| compound | symmetry | case | functional | maximum distance from Co to its first-shell neighbors [angstrom] | volume change [%] |
|---|---|---|---|---|---|
| Ba2Mn2FeCoP4 | No. 21 | at 9 GPa | r²SCAN | 2.178 | -7.896 |